According to DFT (PBEsol), Ti3Mn3InSb (Amm2) (remark: doubtful) has a formation energy from the elements of -0.07 eV/atom. At the PET-MAD-S 1.6 (machine-learned potential) level, In4B4As3Bi5 (Pmm2) (remark: doubtful: it relaxed to a cell whose proportions differ from the given one's by over 8%) shows a formation energy from the elements of 0.40 eV/atom. According to DFT (PBEsol), LiScF4 (R-3m) has a formation energy from the elements of -3.53 eV/atom. At the r2SCAN meta-GGA level, a nanosheet of In2TaNbP4Br4 (remark: doubtful: it includes the strain energy of another functional's geometry) shows a formation energy from the elements of -0.50 eV/atom. At the DFT (PBEsol) level, Fe2Co3MnNi2 (Pmmm) shows a formation energy from the elements of 0.03 eV/atom. According to PBE+U, Sr3CdMn4O8 (Pmmm) has a formation energy from the elements of -2.15 eV/atom. At the r2SCAN meta-GGA level, NbAl5 (P6322) shows a formation energy from the elements of -0.24 eV/atom. According to PW91, ZrSi2O6 (C222) (remark: doubtful: it includes the strain energy of another functional's geometry) has a formation energy from the elements of -2.93 eV/atom.